| compound | space group | system | functional | remark | highest stable charge [e] | lowest stable charge [e] |
|---|---|---|---|---|---|---|
| zinc-blende GaAs | F-43m | Si on As's site | HSE06 | not checked against measurements | 0.00 | -1 |